Simulation summary

| crystal | space group | functional | remark | bulk-to-shear modulus ratio | longitudinal elastic wave velocity (v$_{l}$) [km s⁻¹] | shear sound velocity [km s⁻¹] | average sound speed v$_{avg}$ [km s⁻¹] | Debye temperature (Θ$_{D}$) [K] | minimum phonon thermal conductivity [W/(m K)] |
|---|---|---|---|---|---|---|---|---|---|
| trigonal NiSe$_{4}$V$_{2}$ | #164 | r2SCAN+rVV10 | - | 1.95 | 3.68 | 2.03 | 2.26 | 253 | 0.61 |
| Sc3Ru4Al | Pmmm | r2SCAN | metallic, and in good metals electrons carry most of the heat | 2.39 | 5.80 | 3.01 | 3.36 | 402 | 1.1 |
| LiCrP2S6 | C2/c | r2SCAN+rVV10 | - | 1.47 | 4.39 | 2.62 | 2.90 | 316 | 0.72 |
| orthorhombic BBi$_{2}$O$_{5}$ | #36 | r2SCAN | metallic, and in good metals electrons carry most of the heat | 1.86 | 4.18 | 2.34 | 2.60 | 331 | 0.90 |
| cubic Au$_{3}$Sb$_{4}$Sc$_{3}$ | #220 | r2SCAN | - | 2.57 | 3.90 | 1.97 | 2.21 | 234 | 0.55 |
| monoclinic I$_{5}$La$_{2}$ | #11 | r2SCAN+rVV10 | - | 1.62 | 2.59 | 1.50 | 1.67 | 145 | 0.27 |
| tetragonal CoGa$_{3}$Rh$_{2}$ | #123 | r2SCAN | metallic, and in good metals electrons carry most of the heat | 2.32 | 5.53 | 2.89 | 3.24 | 410 | 1.1 |
| LaBi6O4(PO4)4 | P-1 | r2SCAN | - | 1.79 | 4.20 | 2.38 | 2.64 | 327 | 0.86 |